We ran transition-state theory on HSE06-D3(BJ)//r²SCAN+rVV10 on the reaction O-[C3H9Si]* + InMe3 → O-InMe2* + [C3H9Si]Me (InMe3 = trimethylindium) at a full inhibitor layer of (dimethylamino)trimethylsilane (bound by SiMe3(NMe2) + H* → SiC3H9* + C2H7N; 2.8 per nm²), less one molecule per cell, on OH-terminated amorphous SiO$_{2}$ (4.1 OH nm⁻²) (1.45 nm² cell, gas at 10 Pa) (remark: not checked against measurements; one patch of a glass that a learned potential made; the slab has a lower form; with estimated vibrations) and found that its log10 of the net rate per site in s⁻¹ at 150 °C, ignoring competing reactions is -21.6, its log10 of the net rate per site in s⁻¹ at 250 °C, ignoring competing reactions is -17.8 and its log10 of the net rate per site in s⁻¹ at 350 °C, ignoring competing reactions is -15.3.